[DFT (PBEsol)] orthorhombic Co2Mn2TiZr (Imm2, #44), 1/1 SL: density = 7.946 g/cm³, mean distance to the nearest neighbour = 2.456 Å, lattice constant a = 4.578 Å, lattice constant b = 4.868 Å, lattice constant c = 6.880 Å, mean distance from Mn to its 6 nearest neighbours = 2.362 Å
[DFT (r2SCAN)] NbMoAs4 (P2/m), 1 + 1 superlattice: density = 7.684 g/cm³, mean distance to the nearest neighbour = 2.581 Å, lattice constant a = 7.784 Å, lattice constant b = 3.376 Å, lattice constant c = 8.670 Å, β of the conventional cell = 112.0 °
[DFT (PBEsol)] rhombohedral DyKO2 (R-3m, #166): density = 6.149 g/cm³, mean distance to the nearest neighbour = 2.414 Å, lattice constant a = 3.440 Å, lattice constant c = 18.46 Å, mean distance from Dy to its 6 nearest neighbours = 2.296 Å [expt.: density = 5.95 g/cm³ (α-NaFeO2 type, powder, directly measured, not X-ray density), a = 3.47, c = 18.57 Å (α-NaFeO2 type, X-ray powder diffraction)]
[DFT (r2SCAN)] rhombohedral CdCu2AuSc4 (R-3m, #166): density = 6.785 g/cm³, mean distance to the nearest neighbour = 2.850 Å, lattice constant a = 4.739 Å, lattice constant c = 23.27 Å, mean distance from Cu to its 14 nearest neighbours = 3.102 Å
[DFT (r2SCAN)] YbPd2Pt (P4/mmm): density = 14.74 g/cm³
[hybrid DFT (HSE06)] monoclinic VSc2PO8 (P2/c, #13), 2/2 SL: density = 3.740 g/cm³, mean distance to the nearest neighbour = 1.699 Å, lattice constant a = 5.558 Å, lattice constant b = 9.453 Å, lattice constant c = 5.621 Å, β of the conventional cell = 115.6 °
[hybrid DFT (HSE06)] tetragonal Ga2Te3 (I4_1md, #109): density = 4.783 g/cm³, mean distance to the nearest neighbour = 2.604 Å, lattice constant a = 7.761 Å, lattice constant c = 12.04 Å, mean distance from Ga to its 4 nearest neighbours = 2.648 Å [expt.: Ga2Te3 (zinc blende, F-43m): density = 5.57 g/cm³]
[DFT (r2SCAN)] orthorhombic Sr2SiGeO6 (Pmma, #51), 2/2 SL: density = 5.923 g/cm³, mean distance to the nearest neighbour = 1.998 Å, lattice constant a = 5.273 Å, lattice constant b = 3.746 Å, lattice constant c = 10.56 Å, mean distance from Si to its 6 nearest neighbours = 1.839 Å